DFT results

Sc2InS4 (space group Fd-3m); r2SCAN (remark: without LO-TO splitting); highest zone-center phonon: 329 cm-1
monoclinic CuZnSi2O6 (space group C2/c); r2SCAN (remark: has imaginary modes; without LO-TO splitting); highest zone-center phonon: 1070 cm-1
pyrite-type osmium diselenide; r2SCAN (remark: without LO-TO splitting); highest zone-center phonon: 271 cm-1
YGa2 (space group P6/mmm); r2SCAN (remark: without LO-TO splitting); highest zone-center phonon: 275 cm-1
rhombohedral Mg2InTaO6 (space group R3); r2SCAN (remark: without LO-TO splitting); highest zone-center phonon: 772 cm-1
cubic CaCu3Ga2Sb2O12 (space group Pn-3); r2SCAN (remark: without LO-TO splitting); highest zone-center phonon: 724 cm-1
tetragonal Tl4PbTe3 (space group I4/mcm); r2SCAN+rVV10 (remark: has imaginary modes; without LO-TO splitting); highest zone-center phonon: 102 cm-1
orthorhombic ZnFeAlO4 (space group Imma); r2SCAN+U (remark: without LO-TO splitting); highest zone-center phonon: 714 cm-1
Gd3MgAlS7 (space group P63); r2SCAN (remark: without LO-TO splitting); highest zone-center phonon: 476 cm-1
cubic Ca6RuO8 (space group Fm-3m); r2SCAN (remark: without LO-TO splitting); highest zone-center phonon: 567 cm-1
orthorhombic BaTm2O4 (space group Pnma); r2SCAN (remark: without LO-TO splitting); highest zone-center phonon: 585 cm-1
CuNiCr2O8 (space group C2/m); r2SCAN+U (remark: has imaginary modes; without LO-TO splitting); highest zone-center phonon: 976 cm-1